(010) Gd2Si2O7 surface [P2_1/c, monoclinic], terminated by O (out of GdO) over a half-occupied layer of O, a half-occupied layer of O, Si, O, Gd (out of GdO) and GdSiO
functional: r2SCAN
surface energy per unit area: 0.9 J m⁻²

(100) Rh2TeO6 surface [P4_2/mnm, tetragonal], terminated by 3 O over Rh2Te
functional: r2SCAN
surface energy per unit area: 1.5 J m⁻²